Simulation summary

crystal & symmetry & theory & density [g/cm³] & mean distance to the nearest neighbour [Å] & lattice constant a [Å] & lattice constant c [Å] & mean distance from the Pt site to its 12 nearest neighbours [Å] \\
\hline
HfZrPtN & P-6m2 & DFT (r2SCAN) & 12.76 & 2.410 & 3.256 & 13.57 & 3.035 \\